F on O's site in amorphous Ga-Zn oxide (Ga:Zn = 5:1), charge +1, as a fluoride ion, with F bonded to Ga at 1.90 Å, Ga at 1.96 Å by r2SCAN (remark: a learned potential made the glass) → highest local vibrational mode frequency of the defect (harmonic, frozen host) 469 cm^-1, Bader charge on that F atom -0.78 e
oxygen interstitial defect in a-In-Ga-O, In/Ga = 1/1, charge -2, as an oxide ion, with O bonded to Ga at 1.94 Å, In at 2.10 Å, In at 2.10 Å by r2SCAN (remark: a learned potential made the glass) → highest local vibrational mode frequency of the defect (harmonic, frozen host) 605 cm^-1, Bader charge on that O atom -1.30 e
interstitial O in amorphous In-Ga-Zn oxide (In:Ga:Zn = 2:1:2), charge -2, as an oxide ion, with O bonded to Ga at 1.94 Å, In at 2.13 Å, In at 2.15 Å by r2SCAN (remark: a learned potential made the glass) → highest local vibrational mode frequency of the defect (harmonic, frozen host) 524 cm^-1, Bader charge on that O atom -1.31 e
Cl_O in amorphous In-Ga-Zn-O (In:Ga:Zn = 3:2:1), charge +1, as a chloride ion, with Cl bonded to Ga at 2.29 Å, Ga at 2.41 Å, In at 2.93 Å by r2SCAN (remark: a learned potential made the glass) → highest local vibrational mode frequency of the defect (harmonic, frozen host) 272 cm^-1, Bader charge on that Cl atom -0.63 e
F on O's site in amorphous In-Ga oxide (In:Ga = 1:2), charge +1, as a fluoride ion, with F bonded to Ga at 1.98 Å, Ga at 1.98 Å by r2SCAN (remark: a learned potential made the glass) → highest local vibrational mode frequency of the defect (harmonic, frozen host) 371 cm^-1, Bader charge on that F atom -0.79 e
Cl_O in amorphous In-Ga-Zn-O (In:Ga:Zn = 4:2:3), charge +1, as a chloride ion, with Cl bonded to In at 2.46 Å, In at 2.73 Å by r2SCAN (remark: a learned potential made the glass) → highest local vibrational mode frequency of the defect (harmonic, frozen host) 271 cm^-1, Bader charge on that Cl atom -0.66 e